Calculated properties

the reaction NCCN* → 2 CN* on Mo(110)
functional: rev-vdW-DF2
C-C distance in the transition state (breaking bond): 1.93 Å
magnitude of the transition state's imaginary frequency (rigid slab): 336 cm-1
net Bader charge on the adsorbate in the transition state: -2.35 e
zero-point correction to the forward barrier: -0.05 eV

elementary step CHCCC* + * → CHC* + C2* on Ru(0001)
functional: rev-vdW-DF2
C-C distance in the transition state (breaking bond): 1.91 Å
magnitude of the transition state's imaginary frequency (rigid slab): 330 cm-1
net Bader charge on the adsorbate in the transition state: -1.45 e
zero-point correction to the forward barrier: -0.07 eV